Calculated properties

According to anisotropic Eliashberg theory in r2SCAN, Nb3C2Se (space group P63/mmc, #194) has a superconducting transition temperature from anisotropic Eliashberg theory with the r2SCAN functional of 1.3 K.

At the anisotropic Eliashberg theory in r2SCAN level, Tc5Ta2Ge2 (space group P3m1, #156) shows a superconducting transition temperature from anisotropic Eliashberg theory with the r2SCAN functional of 0.0 K.